DFT results

1. a-HfO₂ (6.7 OH/nm²), reaction O-H* + Hf(NO3)4 → O-Hf(NO3)3* + HNO3 at a full inhibitor layer of bis(dimethylamino)dimethylsilane (bound by SiMe2(NMe2)2 + H* → SiC4H12N* + C2H7N; 1.7 per nm²), 1.19 nm² supercell: r2SCAN+rVV10 (remark: not checked against measurements; one patch of a glass that a learned potential made) final-state energy with products adsorbed, relative to reactants at infinite separation -1.32 eV, energy of the separated products relative to the separated reactants -1.47 eV
2. bare Cu(110), reaction MoCl5 → MoCl4* + Cl* at a full inhibitor layer of (dimethylamino)trimethylsilane (bound by SiMe3(NMe2) → SiC5H14N* + ½ H2; 1.9 per nm²), 1.08 nm² cell: r2SCAN+rVV10 (remark: an unconfirmed saddle; the inhibitors move aside, over an unknown barrier) Mo–Cl distance between the reacting atoms in the transition state 4.41 angstrom, Mo–Cu distance between the reacting atoms in the transition state 2.75 angstrom, Cl–Cu distance between the reacting atoms in the transition state 3.18 angstrom
3. clean Ru(0001) surface, reaction Hf(NMe2)4 → C8H23HfN4* + H* (by C-H scission; Hf(NMe2)4 = tetrakis(dimethylamido)hafnium) at a full inhibitor layer of pentanenitrile (bound by BuCN → C5H8N* + ½ H2; 2.5 per nm²), less one molecule per cell,, 1.57 nm² supercell: r2SCAN+rVV10 (remark: an unconfirmed saddle) C–H distance between the reacting atoms in the transition state 1.51 angstrom, C–Ru distance between the reacting atoms in the transition state 2.23 angstrom, H–Ru distance between the reacting atoms in the transition state 1.70 angstrom
4. Si0.5Ge0.5(100), with OH on each dimer's Si and H on its Ge, on alternate sides of the row, Mo(CO)6 adsorbed, 1.22 nm² cell: transition-state theory on HSE06-D3(BJ)//r2SCAN+rVV10 (remark: not checked against measurements; one random arrangement of the alloy) activation energy of non-dissociative desorption at 250 °C (Arrhenius) 0.58 eV, decadic logarithm of the molecular desorption rate constant in s⁻¹ at 150 °C 10.0, decadic logarithm of the molecular desorption rate constant in s⁻¹ at 250 °C 11.4, decadic logarithm of the molecular desorption rate constant in s⁻¹ at 350 °C 12.3, decadic logarithm of the molecular desorption rate constant in s⁻¹ at 450 °C 12.9
5. bare TiN(100), reaction LaCp3 → C15H14La* + H* (by C-H scission, on the surface's metal atoms; LaCp3 = tris(cyclopentadienyl)lanthanum) at a full inhibitor layer of butanethiol (bound by BuSH → C4H9S* + ½ H2; 5.6 per nm²), 1.78 nm² cell, gas at 10 Pa: transition-state theory on r2SCAN+rVV10 (remark: not checked against measurements; from a constrained structure, not a true saddle; other bonds change too; the final products' energy is unknown; the inhibitors move aside, over an unknown barrier; the reference layer relaxed to a lower form; with estimated vibrations) log10 of the net rate per site in s⁻¹ at 150 °C, for this reaction in the absence of competing ones -71.6, log10 of the net rate per site in s⁻¹ at 250 °C, for this reaction in the absence of competing ones -58.1, log10 of the net rate per site in s⁻¹ at 350 °C, for this reaction in the absence of competing ones -49.0
6. clean Co(0001) surface, reaction C4H7O* + H2O → butanal + OH* at a full inhibitor layer of butanal (bound by butanal → C4H7O* + ½ H2; 6.1 per nm²), 1.47 nm² supercell: rev-vdW-DF2//r2SCAN+rVV10 (remark: r2SCAN+rVV10 missed its lab check on layers' densities and losses; other bonds change too) energy of the separated products relative to the separated reactants 0.88 eV, desorption energy of the gaseous by-product 0.06 eV
7. clean W(110) surface, reaction [C2H5S]* + HfCl4 → Cl* + [C2H5S]HfCl3* at a full inhibitor layer of diethyl sulfide (bound by Et2S → C2H5S* + C2H5*; 2.7 per nm²), 10 Pa gas pressure, 1.48 nm² cell: transition-state theory on rev-vdW-DF2//r2SCAN+rVV10 (remark: not checked against measurements; from a constrained structure, not a true saddle; the top may be a constrained point on the way into the layer; with estimated vibrations) log10 of the surface reaction rate constant relative to the adsorbed state, k in s⁻¹, T = 250 °C 8.6
8. amorphous MoO₃ (OH coverage 4.1 nm⁻²) as native molybdenum oxide, functionalized via O-H* + MoF₆ → O-MoF₅* + HF, reaction MoF5* + H2 → MoHF4* + HF, 10 Pa gas pressure, 1.46 nm² cell: transition-state theory on optB88-vdW//r2SCAN+rVV10 (remark: not checked against measurements; from a constrained structure, not a true saddle; one patch of a glass that a learned potential made; the precursor's own reaction is doubtful; with estimated vibrations) log10 of the net rate per site in s⁻¹ at 150 °C, for this reaction in the absence of competing ones -14.6, log10 of the net rate per site in s⁻¹ at 250 °C, for this reaction in the absence of competing ones -11.1, log10 of the net rate per site in s⁻¹ at 350 °C, for this reaction in the absence of competing ones -8.6, log10 of the net rate per site in s⁻¹ at 450 °C, for this reaction in the absence of competing ones -6.9
9. amorphous SiO2 with 4.1 OH per nm², reaction C4H11O2Si* + H2 → C4H12O2Si + H* at a full inhibitor layer of butyltrihydroxysilane (bound by Si(nBu)(OH)3 + H* → SiC4H11O2* + H2O; 2.8 per nm²), 1.45 nm² cell: r2SCAN+rVV10 (remark: one patch of a glass that a learned potential made; the slab has a lower form) d(H–O) of the new bond in the product 0.98 angstrom
10. bare TaN(100), cubic phase, distorted, reaction Ta(NMe2)5 → Ta(NMe2)4* + NMe2* (Ta(NMe2)5 = pentakis(dimethylamido)tantalum) at a full inhibitor layer of aniline (bound by aniline → C6H6N* + ½ H2; 3.9 per nm²), less one molecule per cell,, 10 Pa gas pressure, 1.54 nm² cell: transition-state theory on rev-vdW-DF2//r2SCAN+rVV10 (remark: not checked against measurements; a product has no bond to the surface, and might desorb; from a constrained structure, not a true saddle; its electronic state is in doubt; the ideal slab's distortion is peculiar to this cell; with estimated vibrations) log10 k_r (reverse reaction, k_r in s⁻¹) at 250 °C -3.4
11. hydroxylated monoclinic ZrO2(-111), with 4.5 bridging OH per nm², carrying the product of O-H* + Mo(NMe2)4 → O-Mo(NMe2)3* + HNMe2, reaction Mo(NMe2)3* + H2 → MoH(NMe2)2* + HNMe2 (with further changes of bonds), 1.33 nm² supercell: HSE06-D3(BJ)//r2SCAN+rVV10 (remark: not checked against measurements; a barrierless path may exist; a bond of the adsorbed molecule is much longer than in the gas; includes a rearrangement of the surface; the precursor's own reaction is doubtful) ΔE‡ (from the adsorbed state) 0.66 eV
12. Si(100)-(2×1) with one Si–OH and one Si–H per dimer and all Si–OH sites along the same edge of the row, reaction O-H* + MoCl5 → O-MoCl4* + HCl, 10 Pa gas pressure, 1.18 nm² cell: transition-state theory on HSE06-D3(BJ)//r2SCAN+rVV10 (remark: r2SCAN+rVV10 missed its lab check on sticking probabilities; a lower, reacted state exists; includes a surface proton's move; other bonds change too) Arrhenius activation energy of the reaction from the adsorbed state at 250 °C 0.76 eV, log10 of the surface reaction rate constant relative to the adsorbed state, k in s⁻¹, T = 250 °C 7.3